We ran r2SCAN with independent particles and HSE06's gap, at long wavelengths on Na₂LaTcO₆ [P2₁] and found that its long-wave birefringence by independent particles is 0.183 and its long-wave refractive index by independent particles is 2.28.

When (NO₂)W₂F₁₃ [P1̄] is calculated with BSE on r2SCAN, the linear dichroism of the O K edge is 11.57 Mb and the depth of the O K edge's first peak under the conduction band by the Bethe-Salpeter equation is 7.9 eV.

When La4S2Br3 [P-3m1] is calculated with linear response in r2SCAN, the electron-phonon coupling λ is 0.55.

When NaCd₉In₄ [I4/mcm] is calculated with r2SCAN, the formation energy is 0.00 eV/atom.

When Pd₂Pt₈As₃Se₅ [P1] is calculated with PBEsol, the phonon-limited resistivity at 300 K along the best direction is 31.89 μΩ cm, the ratio of the highest to the lowest resistivity by direction is 2.36, the phonon-limited resistivity at 77 K by Ziman's formula is 7.38 μΩ cm, the rise of the phonon-limited resistivity with temperature at 300 K is 0.355 % per K, the Drude lifetime of the electrons at 300 K is 14.9 fs and the plasma energy in PBEsol is 2.83 eV.

We ran r2SCAN+U on LaCrTeO₆ [P3̄1c] and found that its largest atomic moment is 2.43 μB, its magnetisation is 0.00 T and its lead of parallel spins over the best other order is -5 meV per magnetic atom.

We ran PBEsol on Fe2Ga3N5 [I-4m2] and found that its volume is 10.5 Å³/atom.

When YBiSe₂ [R3̄m] is calculated with r2SCAN+rVV10, the shear modulus is 15 GPa and the Young's modulus is 41 GPa.